| Crystal | System | Theory | Remark | Result |
|---|---|---|---|---|
| bromine-modified reconstructed m-HfO2(001), with O replaced by 2 Br (0.9 per 100 Å²) | recoil ejection of HfBr from the surface, kick along the outward normal to the group HfBr as a whole with ligands that it shared with its neighbours, which has 4 Hf-O and 1 Hf-Br bonds to the surface and whose Hf lies 1.93 Å below the highest atom, 1.06 nm² cell at 0 K | r²SCAN | not checked against measurements | frozen-atom removal energy (to take neutral HfBr far away with every atom frozen) 18.79 eV |
| added fluorine atom in amorphous Ta75Si25 | mean of the model structures | r2SCAN on a learned potential's geometries | a learned potential made the glass; too high, as those sites weren't relaxed in DFT | median energy of its other sites above the most stable 1.54 eV |
| R3m InGaZnO4 with H substituted for 1% of the O atoms (4.9×10²⁰ cm⁻³) | Ga–Zn layer-segregated crystal, periodically repeated neutral dopant, site next to 1 Ga and 3 Zn, fixed undoped r2SCAN cell, no spin–orbit coupling | LAK on r2SCAN geometries | the same calculation in HSE06 missed its lab check | rise of the absorption edge (undoped host with as many electrons in rigid bands) 0.766 eV; optical effective mass (undoped host with as many electrons in rigid bands) 0.359 m_e; unscreened plasma energy (undoped host with as many electrons in rigid bands) 1.37 eV |
| amorphous InGaZnO4 slab bearing 6.9 OH per square nanometer of surface | band of the W-F stretch of F bonded to W (the 2nd highest in wavenumber of 3 such; one mode per cell) at the reacting site before the step O-WF5* + H2O → O-WF4(OH)* + HF (earlier: WF6 binds at O-H and loses F as HF), cell area 1.2 nm² | rev-vdW-DF2 | not checked against measurements; one small patch, and a learned potential made the glass | infrared intensity (per cell, field normal to the surface) 20 km/mol |